Within LDA, CaMg₂PdPt (Cmcm, No. 63) (remark: doubtful: it includes the strain energy of another functional's geometry) is found to have an E_mix (ref. CaMg₂Pt₂ and CaMg₂Pd₂, both I4/mmm) of -3.007 meV per atom.